- InGaZnO₄ in the amorphous phase, O atom (bonded to 2 In and 2 Zn; 1.81 Å from the defect) at interstitial H (charge +1; as a hydroxyl; nearest metals Zn at 2.3 Å, Zn at 2.5 Å, In at 2.5 Å, In at 2.6 Å and In at 2.8 Å): HSE06 on r2SCAN geometries (remark: such values missed their lab check; a learned potential made the glass) C_Q (e²qQ/h) of ¹⁷O -3.65 MHz
- amorphous In-Zn oxide (In:Zn = 1:1), O atom (bonded to 2 In and 2 Zn at 2.04 to 2.25 Å), defect-free, quenched sample 2: LAK on r2SCAN geometries (remark: such values missed their lab check; a learned potential made the glass) C_Q (e²qQ/h) of ¹⁷O -2.64 MHz
- amorphous 4:2:3 indium-gallium-zinc oxide, O atom (bonded to 4 In; 3.74 Å from the defect) at an O vacancy holding one H (charge -1; as H on metal; the missing O was bonded to 1 In, 1 Ga and 2 Zn; nearest metals In at 1.4 Å, In at 2.1 Å, In at 2.1 Å, Zn at 3.0 Å and Ga at 3.4 Å): LAK on r2SCAN geometries (remark: such values missed their lab check; a learned potential made the glass; metals trap two of the electrons, and in HSE06 such forms are almost never as stable as charge +1) C_Q (e²qQ/h) of ¹⁷O 1.71 MHz